Calculated properties

When Sr3Nb3Mo4S14F3 in P1 is calculated with HSE06, the calculated smallest direct gap is 1.80 eV.
When ZnPtSc in Cmcm, #63 is calculated with r2SCAN, the mean atomic volume is 17.1 Å³/atom.
We ran r2SCAN on RhYGe in Pnma, #62 and found that its rms group velocity of electrons at the Fermi energy is 4.14 10⁵ m/s.
When an Al2Ga3La3O12(1 1 0) slab in Ia-3d, #230 is calculated with r2SCAN, the E_vac − E_VBM is 6.25 eV.
When vanadium pentoxide in Pnma, #62 is calculated with r2SCAN+rVV10, the formation energy from the elements is -2.50 eV/atom. As measured, V2O5 (Pmmn) has a formation enthalpy of -1556 kJ/mol (298 K).
When a Ga7ScN8(0 0 1) slab in Cm, #8 is calculated with r2SCAN, the surface energy γ is 1.71 J/m^2.
We ran r2SCAN on a molybdenum disilicide(10-12) slab in P6222, #180 and found that its surface energy γ is 2.28 J/m^2.
We ran r2SCAN on a Ce3N4(1 0 0) slab in I-43d, #220 and found that its surface energy γ is 1.29 J/m^2.
When Be2Ni3Si4 in Imm2, #44 is calculated with isotropic Eliashberg theory in PBEsol, the isotropic Eliashberg T_c is 4.0 K.
We ran r2SCAN on a HfTe(11-20) slab in P-6m2, #187 and found that its workfunction is 3.52 eV.
We ran r2SCAN on ScCoTe in F-43m, #216 and found that its calculated band gap E_g is 1.05 eV.
We ran r2SCAN on Be3Pd2Si in P63/mmc, #194 and found that its bulk modulus is 176 GPa.
When Ba6Sr4Mg2Ga2OsTa2W3O30 in Immm is calculated with r2SCAN+U (remark: without LO-TO splitting), the highest-frequency Γ mode without LO–TO splitting is 833 cm-1.
We ran HSE06 on chalcopyrite BeSiAs2 and found that its mean atomic volume is 18.9 Å³/atom.
We ran r2SCAN on Ho2CsTe3 in P-6m2, #187 and found that its rms group velocity of electrons at the Fermi energy is 4.61 10⁵ m/s and its ω_p,mid/ω_p,min is 4.2.
We ran HISS on 3C-SiC in F-43m and found that its calculated HISS band gap is 2.75 eV and its calculated smallest vertical gap relative to the band gap E_g, both from HISS is 3.70 eV. In the lab, it shows a band gap of 2.2 eV (β (cubic, diamond-type)).